DFT results

Measurements on Sb2S3 (Pnma) find a smallest direct gap of 1.72 eV (single crystal, direct, optical absorption). Sb<sub>2</sub>S<sub>3</sub> (space group C2/m, no. 12) was studied in LDA, where its theoretical minimum direct band gap equals 0.793 eV.
Within PBE, Hf3Ti2NbN6 (space group Amm2) is found to have a density of states N(E) averaged over approximately E<sub>F</sub> ± 0.4 eV of 0.375 states/eV per atom.
Within GFN1-xTB (tight binding), ordered AlP<sub>0.4</sub>As<sub>0.6</sub> (space group Cm, no. 8) is found to have a mean atomic volume of 21.5 Å3/atom.
TiSiO<sub>4</sub> (space group Cmmm, no. 65) (pressure: 5 GPa) was studied in MACE-MPA-0 (machine-learned potential), where its mean atomic volume equals 9.1 Å3/atom.